Crystal	Case	Functional	Remark	C_Q (e²qQ/h) of ¹⁷O [MHz]
low-density a-InGaZnO₄ model with ρ = 4.75 g·cm⁻³	O atom (bonded to 1 Ga and 2 Zn at 1.81 to 1.99 Å), quenched, defect-free, sample ID 1	r²SCAN with semicore states	such values missed their lab check; a learned potential made the glass	4.37